Computed values

Within r2SCAN, a neutral B interstitial defect in tetragonal SrPt4Ga2 (P4_2/mnm) (28 atoms per supercell, pure elements as reference) is found to have a formation energy E_f of 0.85 eV.